Computed values

PbCO3, (010) slab, thickness ≈ 8 Å, Se substituted for the outermost O | PW91 | CBM depth below vacuum 3.26 eV